DFT results

1. Ti2Pt2NiCuAl2 in P-4m2, #115, -3% uniaxial strain along [001]: MACE-MPA-0 (machine-learned potential) (remark: without LO-TO splitting) highest optical phonon frequency at Γ 312 cm-1
2. PtPd in I41/amd: PBEsol atomic volume 14.7 Å^3/atom
3. Rb2MnI4 in I4/mmm, #139: HSE06 atomic volume 44.3 Å^3/atom
4. LaCo2Ga2B in P4/mmm, #123, +3.38% shear strain between [100] and [001]: LDA magnetization M 0.22 μB/atom
5. WInO4 in Cmmm, #65, +3% biaxial strain in the (001) plane: r2SCAN maximum distance from In to its first-shell neighbors 2.218 angstrom, strain along the (001) plane normal -2.615 %
6. LaTeF in P63/mmc, #194: PBEsol elastic stiffness coefficient c13 42.16 GPa, elastic stiffness coefficient c33 113.4 GPa, elastic stiffness coefficient c44 45.43 GPa, νH 0.270, longitudinal wave speed cL in a polycrystal 4.386 km/s, vt (polycrystal) 2.463 km/s
7. VPt2 in Cmcm: v2-sregTM theoretical energy gap 0.00 eV
8. PoAl2S4 in I4/m: r2SCAN mh* (harmonic average over directions) 0.993 m_0